DFT results

With r²SCAN+rVV10, we obtain for Sb_4 on W(110)-(2×1)-O (0.5 ML, threefold hollow sites) (lowest flat-lying form) (remark: the flat form isn't level) a smallest Sb-Sb separation within the cluster of 2.86 Å, a closest contact with a surface O atom of 2.08 Å, an overall charge state of the cluster from Bader charge analysis of 0.33 e, a Σm_Hirshfeld over the cluster atoms (spin only) of 0.0 Bohr magnetons and an adhesion energy from a single-point free-cluster reference at the supported geometry (positive if bound) of 7.05 eV.